Computed values

compound	symmetry	system	theory	remark	result	measured
trigonal YGa3Al2	P-3m1, trigonal	-	MACE-MPA-0 (machine-learned potential)	-	formation enthalpy -0.31 eV atom⁻¹	-
SrCaNi2Zn	Imm2	on the lattice of SrCaPd2Zn	hybrid DFT (HSE06)	-	lowest optical phonon frequency at Γ (imaginary shown as negative) 83.97 cm⁻¹	-
Zn2Ga2Sn	P-3m1	-	hybrid DFT (HSE06)	doubtful: it relaxed to a cell whose proportions differ from the given one's by over 8%	cell volume per atom 20.5 Å3/atom	-
hexagonal Y2Zn2Te	P-6m2, hexagonal	-	hybrid DFT (HSE06)	-	formation enthalpy -0.88 eV atom⁻¹	-
hexagonal Ta4Cr3	P6/mmm, hexagonal	-	rVV10	-	density of states within about 0.2 eV of the Fermi energy 0.810 states/eV per atom	-
Cu2NiSiO4	P2/m	-	DFT-PBEsol	-	lowest optical phonon frequency at Γ (imaginary shown as negative) 84.90 cm⁻¹	-
chalcopyrite AgGaS2	-	-	r²SCAN+D3(BJ)	doubtful: it includes the strain energy of another functional's geometry	formation enthalpy -0.67 eV atom⁻¹	formation enthalpy = -302.8 kJ/mol, or -0.7846 eV/atom (298 K, EMF)
monoclinic Cd2Zn	C2/m, monoclinic	on the lattice of Au2Zn	DFT (r2SCAN)	-	calculated band gap 0.00 eV	-
HfPd2Zn	P63/mmc	-	HISS	-	calculated band gap 0.00 eV	-
Mn4Pd3Ni	P4/mmm	-	DFT (LDA)	-	density of states within about 0.2 eV of the Fermi energy 0.506 states/eV per atom; spin polarisation near the Fermi level -41.19 %; maximum atom-resolved spin moment 3.877 μB	-
rhombohedral In2Al3P3Sb2	R3m, rhombohedral	-	PET-OMAD-S (machine-learned potential)	-	stiffness matrix element C44 22.52 GPa; Poisson's ratio (Hill) 0.310; calculated Vickers hardness (empirical relation) 3.973 GPa; longitudinal sound velocity vl (polycrystalline) 4.767 km/s; aggregate shear-wave velocity VS 2.501 km/s; θD from the mean sound velocity 282.8 K	-
tetragonal HfTiMoCo	P4mm, tetragonal	-	DFT (LDA)	-	net magnetic moment μ 0.00 Bohr magnetons per atom	-
tetragonal Li2CdSnTe4	I-42m, tetragonal	-	SOGGA11	-	CBM effective mass 0.36 mₑ	-
MgGeP2O8	C2/m	-2% uniaxial strain along [001]	r²SCAN+D3(BJ)	-	calculated band gap 4.33 eV	-
rhombohedral Rb2PbSe2O8	R-3m, rhombohedral	-	DFT-PBEsol	-	θD from the mean sound velocity 239.0 K	-
tetragonal CaCuPtSi2	I-4m2, tetragonal	-	DFT-PBEsol	-	formation enthalpy -0.71 eV atom⁻¹	-
cubic ScAu4Sn	F-43m, cubic	-	DFT-PBEsol	-	bulk modulus B0 127 GPa	-
orthorhombic GeZr3C3Sn	Amm2, orthorhombic	on the lattice of GeTa3C3Sn	PET-MAD-S 1.6 (machine-learned potential)	without LO-TO splitting	highest phonon wavenumber at q = 0 (without LO–TO splitting) 651 cm⁻¹	-
L12 FePt3	Pm-3m	+1.6% biaxial strain in the (001) plane	DFT-PBEsol	not the ground state	calculated band gap 0.00 eV	-
rhombohedral In3N2	R-3m, rhombohedral	-	rVV10	-	formation enthalpy 0.27 eV atom⁻¹	-
tetragonal MgAgCu2	I-4m2, tetragonal	-	DFT-PBEsol	-	direction-averaged ρλ 7.974 10⁻¹⁶ Ω m²; in-plane ρλ product 8.250 10⁻¹⁶ Ω m²; ρλ along the c-axis 7.475 10⁻¹⁶ Ω m²; Poisson's ratio (Hill) 0.369	-
Al3N2P	P31m	-	PET-OMat-S (machine-learned potential)	-	stiffness matrix element C44 71.40 GPa; Poisson's ratio (Hill) 0.255; calculated Vickers hardness (empirical relation) 11.89 GPa; longitudinal sound velocity vl (polycrystalline) 9.141 km/s; aggregate shear-wave velocity VS 5.239 km/s; θD from the mean sound velocity 727.8 K	-
orthorhombic BaMg2O3	Immm, orthorhombic	-0.8% biaxial strain in the (100) plane	rigid-ion Morse (force field)	-	strain energy 0.606 meV atom⁻¹; mean biaxial stress (tension positive) -0.895 GPa	-
tetragonal KLiSe	P4/nmm, tetragonal	-	SCAN	-	formation enthalpy -1.40 eV atom⁻¹	-
hexagonal Pd2Ge	P-62m	-	MS0	-	formation enthalpy -0.64 eV atom⁻¹	-
tetragonal NaMg2AlS4	I-42m, tetragonal	+2.4% biaxial strain in the (100) plane	r²SCAN+D3(BJ)	-	low-frequency dielectric constant 6.3	-
monoclinic ZnCdH2O2F2	Pm, monoclinic	-	r²SCAN+D3(BJ)-ATM	-	lowest optical phonon frequency at Γ (imaginary shown as negative) 76.47 cm⁻¹; one-third of the trace of the high-frequency dielectric tensor 2.887; static refractive index n(0) averaged over directions 1.699	-
monoclinic ZrSn2S2Se4	C2/m, monoclinic	-	HSE06+D3(BJ)	-	calculated band gap 0.84 eV	-
tetragonal MnCo2Ga3	P4/mmm, tetragonal	-2.4% biaxial strain in the (110) plane	HLE17	-	net magnetic moment μ 0.68 Bohr magnetons per atom	-
tetragonal SrIrGe3	I4mm, tetragonal	-	DFT (r2SCAN)	-	volumetric mass density 8.162 g/cm3; average distance from each atom to its closest neighbor 2.608 Å; a-axis length 4.478 Å; c lattice constant 10.10 Å; mean distance between the iridium site and the 5 closest atoms 2.459 Å	-
Pb3SnSe3Te	R3m	-2% biaxial strain in the (0001) plane	PET-OMat-S (machine-learned potential)	-	strain energy 4.116 meV atom⁻¹; mean biaxial stress (tension positive) -1.095 GPa	-
rhombohedral Pb4SnSe2Te3	R3m, rhombohedral	-	MACE-MPA-0 (machine-learned potential)	-	lowest optical phonon frequency at Γ (imaginary shown as negative) 25.97 cm⁻¹	-